| Compound | Symmetry | Theory | Result |
|---|---|---|---|
| In4Sn | C2/m | r²SCAN | nearest neighbours (In–In) 3.15 Å; nearest neighbours (In–Sn) 3.16 Å |
| Nb2Pd | P4/nmm | r²SCAN | nearest neighbours (Nb–Pd) 2.72 Å; nearest neighbours (Nb–Nb) 2.82 Å |
| Ba3Ni2O6 | I4/mmm | r2SCAN+U | nearest neighbours (Ni–O) 1.92 Å; nearest neighbours (Ba–O) 2.71 Å |
| SrNi2In | P63/mmc | r²SCAN | nearest neighbours (Ni–In) 2.55 Å; nearest neighbours (Sr–Ni) 2.89 Å |
| Sc$_4$Ir$_2$Au | #166 | r²SCAN | nearest neighbours (Sc–Ir) 2.70 Å; nearest neighbours (Sc–Au) 2.86 Å |
| BaZnF$_4$ | #88 | r²SCAN | nearest neighbours (Zn–F) 1.91 Å; nearest neighbours (Ba–F) 2.66 Å |
| CuCoIrS$_4$ | #74 | r²SCAN | nearest neighbours (Cu–S) 2.26 Å; nearest neighbours (Co–S) 2.27 Å; nearest neighbours (Ir–S) 2.35 Å |
| Ba$_8$NiAu$_2$Zn | #10 | r²SCAN | nearest neighbours (Ba–Ni) 3.08 Å; nearest neighbours (Ba–Au) 3.28 Å; nearest neighbours (Ba–Zn) 3.36 Å |
| Cu$_6$InO$_8$Cl | #225 | r²SCAN | nearest neighbours (Cu–O) 1.90 Å; nearest neighbours (In–O) 2.25 Å; nearest neighbours (Cu–Cl) 3.22 Å |
| HfCoSi | #63 | r²SCAN | nearest neighbours (Co–Si) 2.31 Å; nearest neighbours (Hf–Si) 2.69 Å |
| RbAgI$_2$ | #63 | r2SCAN+rVV10 | nearest neighbours (Ag–I) 2.80 Å; nearest neighbours (Rb–I) 3.64 Å |
| CsRb$_2$Sn$_2$F$_7$ | #12 | r²SCAN | nearest neighbours (Sn–F) 2.06 Å; nearest neighbours (Rb–F) 2.68 Å; nearest neighbours (Cs–F) 3.23 Å |
| Ba$_2$RhPtGe | #129 | r²SCAN | nearest neighbours (Rh–Ge) 2.49 Å; nearest neighbours (Ba–Pt) 3.09 Å |
| Y6GeSb2Se3 | C2/m | r2SCAN+rVV10 | nearest neighbours (Y–Ge) 2.85 Å; nearest neighbours (Y–Se) 2.90 Å; nearest neighbours (Y–Sb) 3.00 Å |
| Sc$_4$NbGa$_3$ | #140 | r²SCAN | nearest neighbours (Ga–Ga) 2.62 Å; nearest neighbours (Nb–Nb) 2.62 Å; nearest neighbours (Nb–Ga) 2.77 Å; nearest neighbours (Sc–Ga) 2.87 Å |
| Na3Tl2InO6 | C2/m | r²SCAN | nearest neighbours (In–O) 2.21 Å; nearest neighbours (Tl–O) 2.30 Å; nearest neighbours (Na–O) 2.42 Å |
| PtCuAgAu | #99 | r²SCAN | nearest neighbours (Pt–Cu) 2.60 Å; nearest neighbours (Cu–Au) 2.69 Å; nearest neighbours (Ag–Ag) 2.83 Å |
| CdPtBr$_5$ | #15 | r2SCAN+rVV10 | nearest neighbours (Pt–Br) 2.45 Å; nearest neighbours (Cd–Br) 2.70 Å |
| Y$_2$ScInS$_6$ | #146 | r²SCAN | nearest neighbours (Sc–S) 2.55 Å; nearest neighbours (In–S) 2.57 Å; nearest neighbours (Y–S) 2.70 Å |
| Mo4Cr | I4/m | r²SCAN | nearest neighbours (Mo–Mo) 2.67 Å; nearest neighbours (Mo–Cr) 2.69 Å |
| CmHP4O12 | P-1 | r²SCAN | nearest neighbours (H–O) 1.00 Å; nearest neighbours (P–O) 1.47 Å; nearest neighbours (Cm–O) 2.35 Å |
| K$_2$SrF$_4$ | #55 | r²SCAN | nearest neighbours (Sr–F) 2.39 Å; nearest neighbours (K–F) 2.63 Å |
| RbVO(P2O7) | P21/c | r²SCAN | nearest neighbours (P–O) 1.48 Å; nearest neighbours (V–O) 1.57 Å; nearest neighbours (Rb–O) 2.83 Å |
| CaMnO$_3$ | #148 | r2SCAN+U | nearest neighbours (Mn–O) 1.92 Å; nearest neighbours (Ca–O) 2.23 Å |
| Y(OH)$_2$F | #11 | r²SCAN | nearest neighbours (O–H) 0.96 Å; nearest neighbours (H–F) 2.35 Å; nearest neighbours (Y–O) 2.36 Å |
| La3Cu3Ga | Cmcm | r²SCAN | nearest neighbours (Cu–Ga) 2.60 Å; nearest neighbours (Cu–Cu) 2.61 Å; nearest neighbours (La–Cu) 3.00 Å |
| La2Ag3AuSn4 | P-4m2 | r²SCAN | nearest neighbours (Ag–Sn) 2.65 Å; nearest neighbours (Au–Sn) 2.76 Å; nearest neighbours (La–Sn) 3.48 Å |
| La2AgAu | P21/m | r²SCAN | nearest neighbours (Ag–Ag) 2.97 Å; nearest neighbours (La–Au) 3.12 Å |
| Ca3In2Sn | Cmmm | r²SCAN | nearest neighbours (Ca–Sn) 3.26 Å; nearest neighbours (Ca–In) 3.27 Å |
| FrRbAu$_4$P$_2$ | #119 | r2SCAN+rVV10 | nearest neighbours (Au–P) 2.32 Å; nearest neighbours (Rb–Au) 3.79 Å; nearest neighbours (Fr–Au) 3.82 Å |
| MoSbO$_5$ | #14 | r2SCAN+U | nearest neighbours (Mo–O) 1.82 Å; nearest neighbours (Sb–O) 1.91 Å |
| Fr$_3$Pu$_2$Cl$_8$ | #2 | r2SCAN+rVV10 | nearest neighbours (Pu–Cl) 2.76 Å; nearest neighbours (Fr–Cl) 3.39 Å |